Computed values

rhombohedral TaRuCu3Pt [R3m, #160]; HSE06 hybrid DFT (remark: doubtful: it includes the strain energy of another functional's geometry); energy of mixing from TaRuCu4 and TaRuPt4 in the F-43m structure: -33.63 meV/atom